First-principles data

(101) surface of α-cristobalite SiO2 with 4.9 Q³ silanols/nm², band of the O-H stretch of weakly hydrogen-bonded OH bonded to Si (one mode per cell) at the reacting site before the step O-MoOCl3* + H2S → O-MoOCl2(SH)* + HCl (earlier: MoOCl4 binds at O-H and loses Cl as HCl), 1.6 nm² per periodic cell / r2SCAN+rVV10 (remark: such values missed their lab check in r2SCAN+rVV10) / harm. freq. 3792 cm⁻¹ / harmonic wavenumber with deuterium substituted for hydrogen 2761 cm⁻¹
HfO2 (space group Pca21), Sc on Hf's site next to interstitial H, charge 0, C1 symmetry, local vibrational mode: the highest of 3, mainly a stretch of O-H / PBEsol at r2SCAN's lattice / harm. freq. 3429 cm⁻¹
adsorbate-free (-111) face of monoclinic-phase ZrO2, band of the antisymmetric Si-C stretch of CH3 bonded to Si (mixed with the rock of CH3 bonded to Si; 2 modes per cell) at the reacting site after the step SiMe3(NMe2) → SiMe3* + NMe2*, 1.3 nm² per periodic cell / rev-vdW-DF2 (remark: such values missed their lab check in r2SCAN+rVV10; the product may have lower forms) / intensity-weighted centroid of the harmonic frequencies 664 cm⁻¹
wurtzite GaN (space group P63mc), Li on Ga's site next to Mn on Ga's site, charge 0, Cs symmetry, local vibrational mode: the 2nd highest of 7, mostly of atoms other than the defect's Li / r2SCAN (remark: may lie within the host's longitudinal optical band) / harm. freq. 752 cm⁻¹
a-InGaZnO4 (6.9 OH/nm²), band of the Al-O stretch of OH bonded to Al and In (one mode per cell) at the reacting site before the step O-H* + O-AlCl2* → (O)2AlCl* + HCl (earlier: AlCl3 monomer binds at O-H and loses Cl as HCl), 1.2 nm² per periodic cell / r2SCAN+rVV10 (remark: such values missed their lab check in r2SCAN+rVV10; one small patch, and a learned potential made the glass; other bonds also changed, which the equation doesn't show) / harm. freq. 703 cm⁻¹ / harmonic wavenumber with deuterium substituted for hydrogen 699 cm⁻¹
bare Ir(111), band of the bend of IrH bonded to 9 Ir (the lower in wavenumber of 2 such; one mode per cell) at the reacting site after the step Pt(MeCp)Me3 → C9H15Pt* + H* (Pt(MeCp)Me3 dissociates at a C-H bond of the ring's methyl), 1.0 nm² cell / PBEsol (remark: such values missed their lab check in r2SCAN+rVV10; the product may have lower forms) / harm. freq. 374 cm⁻¹
one-third dissociated H2S monolayer on zinc-blende ZnS(110) (one molecule per surface Zn, fragments SH and H), band of the S-H stretch of weakly hydrogen-bonded SH bonded to Si and Zn (one mode per cell) at the reacting site after the step S-H* + SiMe3(NMe2) → S-SiMe3* + HNMe2, 1.2 nm² per periodic cell / rev-vdW-DF2 (remark: the product may have lower forms) / harm. freq. 2477 cm⁻¹
α-Al2O3(0001) (hydroxylated, bridging OH: 15.3 nm⁻²), band of the antisymmetric Al-C stretch of CH3 bonded to Al (the lower in wavenumber of 2 such; 2 modes per cell) at the reacting site after the step O-SiMe3* + Al2Me6 → O-Al2Me5* + SiMe4 (earlier: SiMe3(NMe2) binds at O-H and loses NMe2 as HNMe2), 1.4 nm² per periodic cell / PBEsol (remark: such values missed their lab check in r2SCAN+rVV10; the product may have lower forms; less sure, as it couples to atoms that were held) / intensity-weighted centroid of the harmonic frequencies 575 cm⁻¹
(0001) surface of β-Si3N4 bearing 6.0 NH2 and 6.0 NH per square nanometer, band of the rock of NH2 bonded to Si (mixed with the Si-N stretch of NH2 bonded to Si; motion of the slab's own bonds; the lower in wavenumber of 2 such; one mode per cell) at the reacting site after the step N-H* + HfBr4 → N-HfBr3* + HBr, 1.5 nm² per periodic cell / rev-vdW-DF2 (remark: such values missed their lab check in r2SCAN+rVV10; the product may have lower forms; less sure, as it couples to atoms that were held) / harm. freq. 804 cm⁻¹
clean Ru(0001) surface, gain peak (mostly the scissor of CH2 bonded to C and two Ru) in the infrared difference spectrum (after less before, reacting groups only, field normal to the surface, 20 cm-1 line width) of the step Et* → CH2=CH2* + H* (earlier: Et is adsorbed alone), 1.0 nm² per periodic cell / r2SCAN+rVV10 (remark: such values missed their lab check in r2SCAN+rVV10; the product may have lower forms) / harm. freq. 1433 cm⁻¹
clean Si(001)-(2×1) surface, band of the symmetric Si-Cl stretch of Cl bonded to Si (mixed with the Ge-Si stretch of Si bonded to three Cl and Ge; one mode per cell) at the reacting site after the step SiHCl3(g) → SiCl3* + H* (at the two atoms of one dimer (bare Ge and bare Ge)), 2.4 nm² per periodic cell / PBEsol (remark: the product may have lower forms) / harm. freq. 502 cm⁻¹
NH2/H-terminated AlN(10-10) (one NH2 on each surface Al, one H on each surface N), band of the scissor of NH2 bonded to Al (the lower in wavenumber of 2 such; 2 modes per cell) at the reacting site after the step N-H* + N-Hf(NH2)3* → (N)2Hf(NH2)2* + NH3 (earlier: HfCl4 binds at N-H and loses Cl as HCl, then NH3 replaces the grafted group's Cl with NH2, releasing HCl (three times)), 0.9 nm² per periodic cell / r2SCAN+rVV10 (remark: the product may have lower forms) / intensity-weighted centroid of the harmonic frequencies 1506 cm⁻¹ / harmonic wavenumber with deuterium substituted for hydrogen 1122 cm⁻¹